Computed values

Calculations on Ru incorporated on the Ga sublattice in GaN (charge -1, spin 2, about Cs symmetry, nucleus: Ga with 4 N at 1.90 to 1.96 Å, 3.24 Å from the atom with the most spin, mean of 2 alike) with DD-PBE0 on HSE06 geometries (remark: the ground state is unsure; the isotropic part lacks core polarization) yield a ⁶⁹Ga isotropic hyperfine coupling of 3.99 MHz and an anisotropic part (A∥ − a_iso)/2 of the ⁶⁹Ga hyperfine interaction of -0.57 MHz.